Computed values

| Formula | Space group | Case | Theory | Result | experimental value |
|---|---|---|---|---|---|
| Mg1 O4 Se1 | Cmcm | - | DD-r²SCANH with spin-orbit coupling | DD-r²SCANH Eg(min. direct) − Eg(fundamental) 0.08 eV | - |
| Ag2 Mg1 Zn1 | Fm-3m | - | DFT-PBE | calculated electronic band gap 0.0 eV | - |
| TlGa4As2P3 | C2 | - | DFT-HSE06 | calculated smallest valence-to-conduction band separation at the same k-point 1.53 eV | - |
| MgVO3 | Cmcm | - | DFT-r2SCAN | compression modulus 120 GPa | - |
| As4 Mg1 | P41212 | - | r²SCAN+rVV10 | E_form -0.3 eV/atom | formation enthalpy -126 kJ/mol, or -0.261 eV/atom (298 K) |
| Cu1 Li5 N2 | Pmmm | - | DD-r²SCANH with spin-orbit coupling | DD-r²SCANH Eg(min. direct) − Eg(fundamental) 0.23 eV | - |
| P1 Ti1 W1 | P-62m | - | DFT-PBE | net magnetic moment μ 0.0 μB/atom | - |
| YFeI | P4/nmm | - | r²SCAN+rVV10 | E_form -0.5 eV/atom | - |
| Cs1 I3 Sr1 | R-3 | - | DFT-HSE06 | calculated electronic band gap 5.1 eV | - |
| Cl2 I2 Zr1 | Cmmm | - | DFT-PBE | volume per atom 42 A^3/atom | - |
| Al2 Ir2 Os1 Si4 | C2/m | nonmagnetic calculation | DFT-r2SCAN | mass per unit volume 9.45 g/cc; crystal binding energy relative to isolated atoms 5.94 eV/atom; density of states at the Fermi level 0.106 per eV per atom | - |
| B3 C5 Lu2 | Amm2 | - | DFT-r2SCAN | mass per unit volume 7.71 g/cc; energy relative to the most stable decomposition products 199 meV per atom; crystal binding energy relative to isolated atoms 6.78 eV/atom; density of states at the Fermi level 0.17 per eV per atom | - |
| Cl2 Ga1 I5 Pt2 | I41 | - | r²SCAN+D4 | net magnetic moment μ 0.0 μB/atom | - |
| O1 Pt1 Sr2 | R-3m | - | DFT-HSE06 | net magnetic moment μ 0.0 μB/atom | - |
| Pa1 Rb1 Se3 | R-3m | - | r²SCAN+rVV10 | E_form -1.5 eV/atom | - |
| Ni1 Ta1 Te1 | P21/m | - | r²SCAN+rVV10 | volume per atom 20 A^3/atom | - |